DFT results

Task: estimate the an optimally tuned hybrid (PBE-based) result for (NH₄)₂B₄O₇·H₂O (C2).
Answer: min. direct gap minus E_g (optimally tuned hybrid DFT) 0.01 eV, tuned amount of Fock exchange in the short range 36.1 % and Wannier spread Ω of the orbital used for tuning 0.86 Å²